Computed values

* CoPt2Al [P3m1], at 10 GPa: MACE-MPA-0 (machine-learned potential) V/N 13.6 Å³ per atom
* ReSSe [R3m]: optB88-vdW V/N 19.3 Å³ per atom